Simulation summary

## NpOs2Si2 in I4/mmm
DFT-r2SCAN results
mean Bader charge (Np): 1.60 e
mean Bader charge (Os): -1.44 e
mean Bader charge (Si): 0.64 e

## Y₃Zn₂Ga₇ intermetallic in #65
DFT-r2SCAN results
mean Bader charge (Y): 1.60 e
mean Bader charge (Zn): -0.45 e
mean Bader charge (Ga): -0.56 e

## PbCuAs₂O₇ in #14
r²SCAN+U results
mean Bader charge (Pb): 1.56 e
mean Bader charge (Cu): 1.29 e
mean Bader charge (As): 2.82 e
mean Bader charge (O): -1.21 e

## C6H16Cl2N2 in P21/c
r²SCAN+rVV10 results
mean Bader charge (C): 0.11 e
mean Bader charge (H): 0.20 e
mean Bader charge (N): -1.16 e
mean Bader charge (Cl): -0.76 e

## Y₂NiIr₄Ga₃ intermetallic in #115
DFT-r2SCAN results
mean Bader charge (Y): 1.86 e
mean Bader charge (Ni): 0.02 e
mean Bader charge (Ir): -1.25 e
mean Bader charge (Ga): 0.42 e

## CaAuIn intermetallic in #189
DFT-r2SCAN results
mean Bader charge (Ca): 1.40 e
mean Bader charge (Au): -1.42 e
mean Bader charge (In): 0.01 e

## HfFeAl intermetallic in #38
DFT-r2SCAN results
mean Bader charge (Hf): 1.17 e
mean Bader charge (Fe): -1.27 e
mean Bader charge (Al): 0.10 e

## Ta4AlC2 in Cmcm
DFT-r2SCAN results
mean Bader charge (Ta): 1.01 e
mean Bader charge (Al): 0.01 e
mean Bader charge (C): -2.02 e

## Ca₂Pt₆GeP in #59
DFT-r2SCAN results
mean Bader charge (Ca): 1.49 e
mean Bader charge (Pt): -0.61 e
mean Bader charge (Ge): 0.49 e
mean Bader charge (P): 0.19 e

## rubidium lead zinc fluoride Rb₃PbZn₂F₉ in #164
DFT-r2SCAN results
mean Bader charge (Rb): 0.90 e
mean Bader charge (Pb): 1.58 e
mean Bader charge (Zn): 1.51 e
mean Bader charge (F): -0.81 e

## thulium rhodium carbide TmRh₃C in #221
DFT-r2SCAN results
mean Bader charge (Tm): 1.67 e
mean Bader charge (Rh): -0.30 e
mean Bader charge (C): -0.78 e

## BaPt4B in Pnma
DFT-r2SCAN results
mean Bader charge (Ba): 1.32 e
mean Bader charge (Pt): -0.44 e
mean Bader charge (B): 0.43 e

## La₈RuAu₅ intermetallic in #82
DFT-r2SCAN results
mean Bader charge (La): 1.30 e
mean Bader charge (Ru): -1.92 e
mean Bader charge (Au): -1.69 e

## potassium lead yttrium bromide KPb₂YBr₈ in #10
r²SCAN+rVV10 results
mean Bader charge (K): 0.84 e
mean Bader charge (Pb): 1.24 e
mean Bader charge (Y): 2.10 e
mean Bader charge (Br): -0.68 e

## Zn3Al2 in Fddd
DFT-r2SCAN results
mean Bader charge (Zn): -0.40 e
mean Bader charge (Al): 0.59 e

## rhombohedral tricalcium silicate
DFT-r2SCAN results
mean Bader charge (Ca): 1.58 e
mean Bader charge (Si): 3.30 e
mean Bader charge (O): -1.61 e

## Ca₂NiAsO₆ in #11
r²SCAN+U results
mean Bader charge (Ca): 1.60 e
mean Bader charge (Ni): 1.47 e
mean Bader charge (As): 2.84 e
mean Bader charge (O): -1.25 e

## Ti3Ta3B4 in Amm2
DFT-r2SCAN results
mean Bader charge (Ti): 1.15 e
mean Bader charge (Ta): 0.84 e
mean Bader charge (B): -1.49 e

## Mg₂RhAg intermetallic in #225
DFT-r2SCAN results
mean Bader charge (Mg): 1.58 e
mean Bader charge (Rh): -1.93 e
mean Bader charge (Ag): -1.22 e

## calcium palladium nitride CaPdN in #131
DFT-r2SCAN results
mean Bader charge (Ca): 1.47 e
mean Bader charge (Pd): -0.10 e
mean Bader charge (N): -1.37 e

## Zr₃TiPd₂ intermetallic in #99
DFT-r2SCAN results
mean Bader charge (Zr): 0.81 e
mean Bader charge (Ti): 0.88 e
mean Bader charge (Pd): -1.52 e

## NaCaInBr6 in P-31c
r²SCAN+rVV10 results
mean Bader charge (Na): 0.88 e
mean Bader charge (Ca): 1.56 e
mean Bader charge (In): 1.55 e
mean Bader charge (Br): -0.67 e

## zirconium niobium aluminum carbide Zr₂Nb₄Al₃C₃ in #15
DFT-r2SCAN results
mean Bader charge (Zr): 1.59 e
mean Bader charge (Nb): 1.02 e
mean Bader charge (Al): -0.51 e
mean Bader charge (C): -1.91 e

## FeNiPd₄ intermetallic in #65
DFT-r2SCAN results
mean Bader charge (Fe): 0.83 e
mean Bader charge (Ni): 0.21 e
mean Bader charge (Pd): -0.26 e